Calculated properties

At the DFT-r2SCAN level, an O atom (bonded to 1 Ga and 2 Zn; to 2 Ga and 1 Zn without the defect; 3.73 Å from the defect) at an O vacancy (charge +2; the missing O was bonded to 2 In, 1 Ga and 1 Zn; nearest metals Ga at 2.2 Å, In at 2.3 Å, In at 2.6 Å, Zn at 3.7 Å and Zn at 3.7 Å) in amorphous InGaZnO4 of low density (5.53 g/cm³) (remark: such values missed their lab check; a learned potential made the glass; includes a lasting rearrangement of the glass) shows a quadrupole coupling C_Q of ¹⁷O of 4.00 MHz and a field-gradient asymmetry η of 0.40.